Calculated properties

1. methylated amorphous SiO2 with 2.8 × 10¹⁴ Si-CH3/cm² and 1.4 × 10¹⁴ OH/cm² (SiOCH model), H2 adsorbed on a full inhibitor layer of hexafluoroacetylacetone (enol) (bound by Hhfac + OH* → C5HO2F6* + H2O; 0.7 per nm²), 1.45 nm² cell: rev-vdW-DF2//r2SCAN+rVV10 (remark: r2SCAN+rVV10 missed its lab check on layers' densities and losses; one patch of a glass that a learned potential made; the slab may have a lower form) adsorption energy for molecular (undissociated) adsorption, negative if favorable -0.06 eV